Compound & Symmetry & Case & Functional & Remark & Result \\
\hline
nickel monosilicide & Pnma & C_Ni–O_Ni defect pair, with both C and O off-center,, MnP structure, 96-atom host supercell & PBEsol on rescaled r²SCAN geometries & not checked against measurements; may include binding to the vacancies beside the guests; the two sharing one site, which wasn't tried, may be lower; the interaction reaches far, so further shells and periodic images may matter & binding energy of the lowest-energy configuration found (positive = attractive) 1.263 eV \\
single C atom on suspended graphene containing a double vacancy & - & - & RPBE-D3(0) on r²SCAN+rVV10 geometries & barely checked against measurements; a lower site may be missing & binding energy E$_{b}$ at the lowest-energy site (with respect to the isolated atom, positive for binding) 7.08 eV; energy relative to an adatom on the pristine sheet, at its deepest site -5.95 eV \\